Within HSE06 on r²SCAN geometries, an O atom (bonded to 1 In and 2 Ga; 2.83 Å from the defect) at an O vacancy (charge +2; the missing O was bonded to 2 In and 2 Ga; nearest metals In at 2.0 Å, Ga at 2.3 Å, Ga at 2.4 Å, In at 2.5 Å and In at 3.5 Å) in non-crystalline In-Ga oxide of metal composition In:Ga = 1:2 (remark: such values missed their lab check; a learned potential made the glass) is found to have a ¹⁷O QCC (C_Q) of 5.54 MHz. An O atom (bonded to 2 In, 1 Ga and 1 Zn at 1.98 to 2.15 Å) in amorphous In-Ga-Zn oxide (In:Ga:Zn = 2:3:1) (defect-free, quenched sample 7) was studied in r²SCAN with semicore states (remark: such values missed their lab check; a learned potential made the glass), where its ¹⁷O QCC (C_Q) equals -1.79 MHz. An O atom (bonded to 2 Ga and 1 Zn at 1.84 to 2.08 Å) in non-crystalline Ga-Zn oxide of metal composition Ga:Zn = 5:1 (defect-free, quenched sample 5) was studied in r²SCAN with semicore states (remark: such values missed their lab check; a learned potential made the glass), where its ¹⁷O QCC (C_Q) equals 5.54 MHz. Within LAK on r²SCAN geometries, an O atom (bonded to 1 In and 2 Ga; 2.64 Å from the defect) at an O vacancy with one H 2.4 Å away (charge -1; as H on metal; the missing O was bonded to 1 In, 1 Ga and 2 Zn; the metals nearest to the vacant site are In at 1.7 Å, In at 1.9 Å, Ga at 2.5 Å, In at 2.5 Å and In at 3.4 Å) in amorphous In-Ga-Zn oxide (In:Ga:Zn = 3:2:1) (remark: such values missed their lab check; a learned potential made the glass; it may ionize in a larger cell; metals trap two of the electrons, and in HSE06 such forms are almost never as stable as charge +1) is found to have a ¹⁷O QCC (C_Q) of -5.73 MHz.